Simulation summary

AlSb (F$\bar{4}$3m, cubic), PKA on the Al sublattice, 9.95 eV transferred to an atom coordinated to 4 Sb, single event, 144 atoms per cell, 0 K, initial momentum along [0.27 -0.77 1], 48° off the direction to a bonded atom, Al lying 4.2 Å downrange at a lateral offset of 1.1 Å / r2SCAN molecular dynamics / final N$_{vac}$(Al): 1 / final N$_{vac}$(Sb): 0.00 / total number of atoms left in interstitial, off-lattice or antisite positions: 1 / number of replacement atoms (excluding antisites): 0.00 / final distance of the primary recoil atom from its original lattice site: 5.2 Å